Calculated properties

PBE0-D3(BJ)//ωB97X-D3(BJ) gives the gas-phase ion-pair formation e⁻ + Hf(NEt2) → Hf⁺ + NEt2⁻ + e⁻ (remark: not checked against measurements; an atom's spin-orbit lowering may be too small) a thermochemical reaction threshold ΔE(0 K) of 9.84 eV. r2SCAN meta-GGA gives a-InGaZnO (In:Ga:Zn = 1:1:4) with one O atom replaced by N (on a fourfold-coordinated O site with Zn (1.97, 1.97 Å) and In (2.08, 2.48 Å) neighbors in the defect-free host) (remark: a learned potential made the glass; not checked against measurements, and a related check on crystals missed; the RPA puts such levels lower in energy; one site in one model) a charge-state transition level (+/−) under the CBM of 0.48 eV. r2SCAN meta-GGA gives an In atom (bonded to 4 O; 2.99 Å from the defect) at an O vacancy (charge 0; the missing O was bonded to 3 In and 1 Zn; nearest metals In at 1.8 Å, Zn at 2.4 Å, In at 2.6 Å, In at 2.7 Å and In at 3.0 Å) in amorphous In-Zn oxide (In:Zn = 5:1) (remark: not checked against measurements; a learned potential made the glass; it may ionize in a larger cell; with the core hole its sign may differ) an initial-state contribution to the In 1s binding energy shift from the average over In atoms in the defect-free film of 0.43 eV and a defect-induced initial-state shift in the In 1s binding energy of the same atom of 0.28 eV. scalar-relativistic LDA gives a free pair of neutral nitrogen and gallium atoms (lowest-energy state found, classical scattering from the repulsive branch, as a function of c.m. collision energy) (remark: not checked against measurements) a diffusion cross-section Q⁽¹⁾ at E = 100 eV of 2.16 Å², a diffusion cross-section Q⁽¹⁾ at E = 300 eV of 1.22 Å², a diffusion cross-section Q⁽¹⁾ at E = 1000 eV of 0.588 Å² and a diffusion cross-section Q⁽¹⁾ at E = 3000 eV of 0.257 Å². r2SCAN+rVV10 predicts that the reaction O-SiMe3* + Si2Cl6 → O-Si(SiCl3)Cl2* + SiMe3Cl (inhibitor's displacement; following O-H* + SiMe3(NMe2) → O-SiMe3* + HNMe2; the grafted Si is bonded to one O of the surface; SiCl3 = trichlorosilyl) on low-cristobalite SiO2(101) with 4.9 single silanol groups per square nanometre (A = 1.63 nm² per surface cell) has a TS distance between the Si and O atoms that become bonded of 1.76 Å, a TS distance between the Si and Cl atoms that become bonded of 2.78 Å, a transition-state interatomic distance of the Si–O bond broken in the reaction of 2.40 Å, a transition-state interatomic distance of the Si–Cl bond broken in the reaction of 2.21 Å and a lower limit of the transition-state imaginary frequency of 139 cm-1. DFT-LDA predicts that non-polar orthorhombic (Pbcn) HfO2 with Al on 3.12% of the cation sites and Ta on 3.12% of the cation sites (stress-free, one quasi-random Hf30AlTaO64 cell) (remark: not checked against measurements) has a shortest lattice parameter of the pseudocubic cell of 4.865 Å, an intermediate axis length of the pseudocubic unit cell of 5.126 Å and a pseudocubic long-axis length of 5.623 Å. GGA-PBEsol predicts that wurtzite AlN alloyed with Mg and Ta at 25% and 12.5% of the cation sites, respectively ((0001) epitaxial film, biaxial strain of -1%, alloy modelled by one Al30Mg12Ta6N48 SQS, spatially uniform P reversal passing through hexagonal BN-like layers) (remark: not checked against measurements) has a polarization switching barrier of 264.3 meV per formula unit, an energy difference between the reversed and initial states at fixed dopant positions of -0.4 meV per formula unit and a half of the polarisation reversal 2P_s along the c-axis of 126.7 μC/cm2. ωB97M-V without VV10//ωB97X-D3(BJ) predicts that gaseous GeMe3(Me-amd) (name: (N,N'-dimethylacetamidinato)trimethylgermane) (remark: not checked against measurements) has an isotropic static electronic polarizability of 20.1 Å3.